Computed values

[HSE06 on r2SCAN geometries] a-InGaZnO4 model prepared by cooling at 3 K/ps, O atom (neighbours Ga at 1.85 Å (which has 3 O), In at 2.18 Å (5 O), In at 2.20 Å (6 O); 3.18 Å from the defect) at an O vacancy (charge +1; the missing O was bonded to 1 Ga and 3 Zn; nearest metals Ga at 1.8 Å, Zn at 2.1 Å, Zn at 2.9 Å, Zn at 3.1 Å and Ga at 3.3 Å) (remark: not checked against measurements; a learned potential made the glass; it may ionize in a larger cell; this form is never the stable one in HSE06): Fermi contact coupling A_iso of ¹⁷O = -39.9 MHz, ¹⁷O hyperfine coupling Axx (smallest-magnitude principal value) = -29.1 MHz, oxygen-17 principal hyperfine parameter A of intermediate magnitude = -29.4 MHz, principal ¹⁷O hyperfine coupling constant of largest magnitude = -61.2 MHz